We ran r2SCAN on Sc8Zr4Co2Ru3Al (space group Immm) and found that its magnetization M is 0.00 Bohr magnetons per atom.

When Co₂Zn₂N (space group P4/mmm) is calculated with r2SCAN, the magnetization M is 0.00 Bohr magnetons per atom.

When IrCu (space group P6₃/mmc) is calculated with r2SCAN (remark: the magnetic order is undecided), the magnetization M is 0.07 Bohr magnetons per atom.

We ran r2SCAN on ZrTi4N6 (space group Cmcm) and found that its magnetization M is 0.00 Bohr magnetons per atom.

We ran r2SCAN on TiTaMo₂ (space group Fm-3m) and found that its magnetization M is 0.00 Bohr magnetons per atom.

We ran r2SCAN on Li₂VS₂ (space group P-3m1) and found that its magnetization M is 0.00 Bohr magnetons per atom.

When NaNb₈C₆S₄ (space group P2/m) is calculated with r2SCAN, the magnetization M is 0.00 Bohr magnetons per atom.

We ran r2SCAN+rVV10 on SrAu₂F₈ (space group I-4) and found that its magnetization M is 0.00 Bohr magnetons per atom.